r2SCAN gives a Zn atom (bonded to 4 O; 3.18 Å from the defect) at an O vacancy holding one H (charge -1; as H on metal; the missing O was bonded to 1 Ga and 2 Zn; nearest metals Ga at 1.6 Å, Zn at 2.4 Å, Zn at 2.8 Å, Zn at 3.3 Å and Ga at 3.3 Å) in InGaZnO₄ (amorphous, low density, 5.53 g/cm³) (remark: not checked against measurements; a learned potential made the glass; metals trap two of the electrons, and in HSE06 such forms are almost never as stable as charge +1; without the cell's charged background, about 0.2 eV higher per unit of positive charge; with the core hole its sign may differ) a Zn 1s XPS binding energy shift (initial-state approximation) referenced to the mean of all Zn sites in the defect-free film of 0.37 eV and a defect-induced initial-state shift in the Zn 1s binding energy of the same atom of -0.03 eV.